First-principles data

compound, symmetry, system, functional, remark, formation energy [eV]
2H-SnS2, -, "neutral tin-on-sulfur antisite (Sn_S), biaxially strained by +1% in the (0001) plane, supercell of 27 atoms, tin-rich", LDA, -, 1.4
Hf3TiN4, "Pm-3m, #221", "neutral hafnium vacancy defect (Vac_Hf), 32-atom cell, μ_i = μ_i(pure element)", GGA-PBE, doubtful, 2.6
InAlN2, "P3m1, #156", "neutral aluminum-on-indium antisite (Al_In), 36-atom cell, μ_i = μ_i(pure element)", PET-OMat-S (machine-learned potential), -, -3.2
chalcopyrite ZnGeP2, "I-42d, #122", "neutral germanium-on-phosphorus antisite (Ge_P), 32-atom cell, μ_i = μ_i(pure element)", PET-OMat-S+D3(BJ) (machine-learned potential), -, 1.3
TaNbN2, "Pm, #6", "neutral tantalum vacancy defect (Vac_Ta) (site 3 of 3), 24-atom cell, μ_i = μ_i(pure element)", GGA-PBE, -, 4.1
Ni2GeO4, Fd-3m, "neutral Ni vacancy, 28-atom cell, from the pure elements", r2SCAN+rVV10, doubtful: it includes the strain energy of another functional's geometry, 4.0
In3GaAl2N6, P3m1, "neutral N vacancy (site 2 of 6), 36-atom cell, from the pure elements", LDA, doubtful: it includes the strain energy of another functional's geometry, 4.1
BiSbSeTe2, "P1, #1", "neutral selenium vacancy defect (Vac_Se) (next to 2 Bi and 1 Sb), 30-atom cell, μ_i = μ_i(pure element)", PBE+D3(BJ), -, 1.6
Ba2TaZrO6, P4/mmm, "neutral O vacancy (next to 2 Zr), 30-atom cell, from the pure elements", GGA-PBEsol, -, 6.6
tetragonal GeAs, -, "neutral interstitial germanium (Ge_i), 32-site supercell, μ_As at the As-rich limit", GGA-PBEsol, doubtful: it includes the strain energy of another functional's geometry, 1.5
Mg3Zn2S5, "I4/mmm, #139", "neutral magnesium vacancy defect (Vac_Mg) (site 2 of 2), 50-atom cell, μ_i = μ_i(pure element)", GGA-PBE, doubtful: it includes the strain energy of another functional's geometry, 4.7
WMoS4, "P-6m2, #187", "neutral interstitial molybdenum (Mo_i), -3% biaxial (0001) strain, 24-atom supercell, elemental reference states", PBE+D3(BJ), -, 2.6
CdInGaSe4, "I-4, #82", "neutral indium-on-cadmium antisite (In_Cd), 35-atom cell, μ_i = μ_i(pure element)", r²SCAN, doubtful, 1.1
Hg2SeS, "P-4m2, #115", "neutral mercury-on-selenium antisite (Hg_Se), 32-atom cell, μ_i = μ_i(pure element)", PET-MAD-S 1.6+D3(BJ) (machine-learned potential), -, 1.6
TiP, "Fm-3m, #225", "neutral phosphorus vacancy defect (Vac_P), 32-site supercell, μ_P at the P-rich limit", GGA-PBEsol, -, 2.3
ScInGa2O6, "R3, #146", "neutral scandium vacancy defect (Vac_Sc), 40-atom cell, μ_i = μ_i(pure element)", GGA-PBEsol, -, 12.9